Computed values

Rb3LiSb4O12 (No. 146) | r²SCAN | formation enthalpy -1.8 eV atom⁻¹
LiCeNi4As4 (No. 65) | r²SCAN | volume 16 A^3/atom
rubidium ferrite (RbFeO2) (No. 92), transition: Néel | r2SCAN+U fit to orders | Curie-Weiss temperature from energy mapping -1435 K | spin-wave bandwidth (total-energy mapping method) 137 meV | magnon speed from a fit to the energies of magnetic configurations 42.7 km/s
NbSiBr8 (No. 12) | r2SCAN+rVV10 | net magnetic moment μ 0.0 Bohr magnetons per atom
FeSb2O6 (No. 136) | PBE | volume 12 A^3/atom
CoVSiO5 (Cc) | r2SCAN+U | volume 11 A^3/atom
MnOsP (No. 174) | r²SCAN | formation enthalpy -0.4 eV atom⁻¹
lutetium hafnate (Lu2Hf2O7) (No. 8) | PBE | net magnetic moment μ 0.0 Bohr magnetons per atom
NdCu2Ge2 (I4/mmm) | r²SCAN (remark: 4f moments left out) | net magnetic moment μ 0.0 Bohr magnetons per atom
ScMnGa (P-62m) | r²SCAN | formation enthalpy -0.5 eV atom⁻¹
TlYS2 (No. 166) | r2SCANh | net magnetic moment μ 0.0 Bohr magnetons per atom
K2MnFeF6 (No. 71) | r2SCAN+U | net magnetic moment μ 0.1 Bohr magnetons per atom